PET-OMat-S (machine-learned potential) predicts that SrHfPdAs2 (I-4m2, no. 119) has an E_f of -0.95 eV atom⁻¹.